Calculated properties

## SrNi3Ti4O12 (Im-3, #204)
r²SCAN+U results
saturation magnetic polarisation J_s: 0.34 T

## Sr2PuCl8 (C2/m)
r²SCAN+rVV10 results
saturation magnetic polarisation J_s: 0.15 T

## WPd6In (P4/mmm, #123)
DFT (r2SCAN) results
saturation magnetic polarisation J_s: 0.069 T
spin polarization at the Fermi level: 42 %

## Ti4Mn3Co (Pmmm, #47)
DFT (r2SCAN) results
saturation magnetic polarisation J_s: 0.33 T
spin polarization at the Fermi level: -28 %

## C12H16I3KMnO15 (P1)
r²SCAN+U+rVV10 results
saturation magnetic polarisation J_s: 0.10 T

## Pu2BrCl4 (R-3m, #166)
r²SCAN+U results
saturation magnetic polarisation J_s: 0.62 T
spin polarization at the Fermi level: 100 %

## Ca3PuO6 (R-3, #148)
DFT (r2SCAN) results
saturation magnetic polarisation J_s: 0.16 T

## Ni15AlSn4 (P4/mmm)
DFT (r2SCAN) results
saturation magnetic polarisation J_s: 0.070 T
spin polarization at the Fermi level: -50 %